Calculated properties

With r2SCAN, we obtain for LiGe(114) surface in I41/amd, No. 141 a work function of 3.81 eV.
Calculations on Co2Pt(051) surface in Immm, No. 71 with r2SCAN yield a work function of 4.79 eV.
Calculations on MgSb2(013) surface in Immm, No. 71 with r²SCAN+rVV10 yield a work function of 4.57 eV.
Calculations on MgCrCo2P2(11-2) surface in P21/m, No. 11 with r2SCAN yield a work function of 4.25 eV.
Calculations on the (001) surface of TiIr3O8 in Immm with r2SCAN yield a work function of 5.99 eV.
Calculations on Ba3IrN3(10-11) surface in P63/m, No. 176 with r2SCAN yield a work function of 1.99 eV.
Calculations on ErGa6(201) surface in P4/nbm, No. 125 with r2SCAN yield a work function of 4.25 eV.
Calculations on CuS2(100) surface in Pa-3, No. 205 with r2SCAN yield a work function of 5.31 eV.
With r2SCAN, we obtain for DyTaN2(012) surface in Pnma, No. 62 a work function of 2.80 eV.
With r2SCAN, we obtain for Zr3B4N(0001) surface in P-6m2, No. 187 a work function of 3.86 eV.
With r2SCAN, we obtain for Zr2NbAl(221) surface in Cmcm, No. 63 a work function of 4.05 eV.
With r2SCAN, we obtain for Mo6OsGe(201) surface in Pm-3, No. 200 a work function of 4.31 eV.
With r2SCAN, we obtain for TiTaReOs(12-38) surface in R-3m, No. 166 a work function of 4.03 eV.
Calculations on the (112) surface of Mg5PdSi in P4/mmm with r2SCAN yield a work function of 3.99 eV.
Calculations on α-MoB(110) surface with r2SCAN yield a work function of 4.73 eV.
Calculations on ZrOsSb(100) surface in F-43m, No. 216 with r2SCAN yield a work function of 3.70 eV.